Computed values

According to PBEsol on r2SCAN geometries, interstitial O (3.0 Å into the electrode from the electrode's outer plane that the polarization points towards; nearest its centre are O at 0.0 Å, W at 2.0 Å and W at 2.0 Å) in a stack of W(001)/orthorhombic Hf0.5Zr0.5O2/W(001) stack with 6.0 extra O atoms per nm² (remark: atoms' shifts narrowly missed their lab check; one small model of the interface; the stack has a lower, rebuilt form) has a defect-induced W 4f core-level binding energy shift (initial-state approximation, mean of 2 atoms at 2.0 Å from the defect centre) of 0.23 eV, an initial-state W 4f XPS shift produced by the defect at a single atomic site 2.1 Å from its center of 0.38 eV, an initial-state W 4f XPS shift produced by the defect at a single atomic site 2.2 Å from its center of 0.39 eV, a defect-induced W 4f core-level binding energy shift (initial-state approximation, mean of 2 atoms at 2.5 Å from the defect centre) of 0.22 eV, a defect-induced W 4f core-level binding energy shift (initial-state approximation, mean of 3 atoms at 3.5 Å from the defect centre, lower-valued of 2 groups there) of 0.02 eV and a defect-induced initial-state W 4f binding-energy shift for one atom 3.5 Å from the defect center (higher-valued of 2 site types at that distance) of 0.07 eV.